With r2SCAN meta-GGA, we obtain for Zr4AuSnC2 (space group P-6m2) an elastic stiffness constant C11 of 242 GPa, an elastic stiffness constant C12 of 97.2 GPa, an elastic stiffness constant C13 of 94.9 GPa, an elastic stiffness constant C33 of 250 GPa and an elastic stiffness constant C44 of 42.4 GPa.

Calculations on Zr8Fe2Pd (space group C2/m) with r2SCAN meta-GGA yield an elastic stiffness constant C46 of -0.2 GPa.